DFT results

Crystal, Case, Functional, Remark, Result
amorphous HfO₂ surface with an OH density of 6.7 nm⁻², "reaction [C2H5S]* + HfCl4 → Cl* + [C2H5S]HfCl3 at a full inhibitor layer of ethanethiol (bound by EtSH + OH* → C2H5S* + H2O; 3.3 per nm²), less one molecule per cell,, 1.19 nm² supercell", HSE06-D3(BJ)//r²SCAN+rVV10, not checked against measurements; in the adsorbed product the ligand only bridges to the surface; one patch of a glass that a learned potential made, reaction energy (from the separated reactants to the adsorbed products) -1.73 eV
"D513 Cu2Al3(11-20) with a flat, clean surface", primitive 2D unit cell of the surface, PBEsol + Boltzmann transport, the same calculation in r2SCAN missed its lab check on pure metals, "diffuseness 1 - p of electron scattering (share of drift momentum lost, 0 if specular) 0.270; added resistivity times thickness per surface of a thick film (averaged over current directions) 7.27 μΩ cm nm; added resistivity times thickness per surface of a thick film (current along [0001]) 9.82 μΩ cm nm; added resistivity times thickness per surface of a thick film (current along [1-100]) 4.66 μΩ cm nm; diffuseness 1 - p of electron scattering (share of drift momentum lost, 0 if specular) (before relaxation) 0.251; added resistivity times thickness per surface of a thick film (if it were fully diffuse) 26.91 μΩ cm nm"
α-germanium, "germanium interstitial, at the measured lattice, charge +1, spin 1/2, about Cs symmetry, nucleus: Ge with 4 Ge at 2.41 to 2.45 Å, 2.41 Å from the atom with the most spin", hybrid DFT (HSE06), this charge is never the stable one, net spin on the atom (in its Voronoi cell) 0.053 electrons; net s spin on the atom (in its PAW sphere) 0.005 electrons; net p spin on the atom (in its PAW sphere) 0.023 electrons; net d spin on the atom (in its PAW sphere) 0.003 electrons
O vacancy holding one H in amorphous In-Zn oxide (In:Zn = 1:1), -, DFT (r2SCAN), a learned potential made the glass; not checked against measurements; only 9 of 21 sites gave a value; in r2SCAN it would probably ionise first at some sites, "standard deviation over sites of the lowest single-hop barrier (charge +1, H moves among the metals) 0.45 eV"